Simulation summary

- beta-Si3N4 [P63/m], interstitial Pt, charge +1, spin 1/2, about Ci symmetry, nucleus: Si with 4 N at 1.73 to 1.74 Å, 5.65 Å from the atom with the most spin, mean of 2 alike: DD-PBE0 on HSE06 geometries (remark: the isotropic part lacks core polarization) isotropic ²⁹Si hyperfine coupling a -0.55 MHz, axial ²⁹Si hyperfine coupling b (A∥ = a + 2b) -0.18 MHz
- 4H-SiC [P63mc], Cl on C's site next to a vacancy of Si, 4H polytype, charge +2, spin 3/2, on the hexagonal site of Si and the quasi-cubic site of C, about Cs symmetry, nucleus: Si with 4 C at 1.84 to 1.90 Å, 1.84 Å from the atom with the most spin: HSE (remark: a state with opposed spins is lower; the ground state is unsure; the isotropic part lacks core polarization) isotropic ²⁹Si hyperfine coupling a 11.8 MHz, axial ²⁹Si hyperfine coupling b (A∥ = a + 2b) 0.29 MHz
- diamond cubic Si [Fd-3m], Ge on Si's site next to N on Si's site, charge 0, spin 1/2, about C3v symmetry, nucleus: Si with 4 Si at 2.35 to 2.36 Å, 7.8 Å from the atom with the most spin, mean of 3 alike: r2SCAN on HSE06 geometries (remark: sensitive to the k-mesh; rough, as it's sensitive to the k-mesh; the isotropic part lacks core polarization) isotropic ²⁹Si hyperfine coupling a -5.82 MHz, axial ²⁹Si hyperfine coupling b (A∥ = a + 2b) -0.27 MHz
- quartz (SiO2) [P3_221], As_Si, charge 0, spin 1/2, about C2 symmetry, nucleus: Si with 4 O at 1.61 to 1.62 Å, 3.09 Å from the atom with the most spin, mean of 2 alike: HSE (remark: this charge is never the stable one; the isotropic part lacks core polarization) isotropic ²⁹Si hyperfine coupling a 4.32 MHz, axial ²⁹Si hyperfine coupling b (A∥ = a + 2b) -1.53 MHz